Calculated properties

| Compound | Space group | Functional | Mass density [g/cc] | avg. NN distance rNN [angstrom] | Unit-cell parameter a [angstrom] | b [angstrom] | Lattice parameter c [angstrom] | Mean separation ⟨d⟩ between nitrogen and its 4 closest neighbors [angstrom] |
|---|---|---|---|---|---|---|---|---|
| InGa2AlP2N2 | Pmm2 | DFT (r2SCAN) | 4.712 | 2.091 | 3.562 | 7.246 | 5.068 | 2.074 |